Simulation summary

B4SbAs3 in P-43m, No. 215 | DFT (LDA) (remark: doubtful: it includes the strain energy of another functional's geometry) | excess enthalpy over a mechanical mixture of F-43m BAs and F-43m BSb 50.65 meV per atom